{"compound": "wurtzite ZnO", "space_group": "P63mc", "measured": "band gap = 3.2 eV (300 K)", "method": "DD-RSH-CAM", "calculated widest gap near the Fermi level [eV]": 3.947, "calculated gap between filled and empty levels [eV]": 3.947}
{"compound": "(1 1 0) CuY₃ surface", "space_group": "P4/mmm, no. 123", "system": "9.8 Å film", "method": "GGA-PBEsol", "work function [eV]": 2.99}
{"compound": "(1 1 0) SnMgSr₂ surface", "space_group": "Fm3̄m, no. 225", "system": "17.0 Å film", "method": "DFT-LDA", "work function [eV]": 3.08}
{"compound": "Nb₂Hf₂CN₂", "space_group": "Imm2, no. 44", "system": "neutral vacancy on the niobium sublattice (5-fold site), 35-atom cell", "method": "HSE", "density of states within about 0.4 eV of the Fermi level [states/eV per atom]": 0.347}
{"compound": "(112̄0) Pd₂YSi surface", "space_group": "P6₃/mmc, no. 194", "system": "10.6 Å film", "method": "SOGGA", "remark": "doubtful: it includes the strain energy of another functional's geometry", "surface energy [J/m²]": 1.65}
{"compound": "Pd₉ZrY₂", "space_group": "P4/mmm, no. 123", "system": "neutral interstitial hydrogen, 24-atom cell", "method": "HSE", "density of states within about 0.4 eV of the Fermi level [states/eV per atom]": 0.159}
{"compound": "Ca2SnSiO6", "space_group": "C2/m", "method": "rigid-ion Morse (force field)", "remark": "doubtful: the cell and its end members may not have kept one structure", "energy of mixing from CaSnO3 and CaSiO3 in the Cmcm structure [meV/atom]": 22.49}
{"compound": "MnRb₂Cl₅Br", "space_group": "I4mm, no. 107", "system": "neutral chlorine-on-bromine antisite defect, 36-atom cell", "method": "DFT-LDA", "net spin moment of the cell [μB]": 12, "largest spin moment on one atom [μB]": 2.807}
{"compound": "CuAsTe₃", "space_group": "Cmc2₁, no. 36", "method": "DFT-LDA", "remark": "doubtful: it includes the strain energy of another functional's geometry", "formation energy [eV per atom]": 0.09}
{"compound": "NiRh₂Sc", "space_group": "P4/mmm, no. 123", "system": "platinum on the nickel site, 1 in 8", "method": "HISS", "density of states within about 0.4 eV of the Fermi level [states/eV per atom]": 0.611}
{"compound": "Al₄RhYGe₂", "space_group": "R3̄m, no. 166", "method": "OFR2", "density of states within about 0.4 eV of the Fermi level [states/eV per atom]": 0.260}
{"compound": "(101̄0) AuCa₆Sb₂ surface", "space_group": "P6̄2m, no. 189", "system": "7.1 Å film", "method": "HSE", "density of states within about 0.2 eV of the Fermi level [states/eV per atom]": 0.516}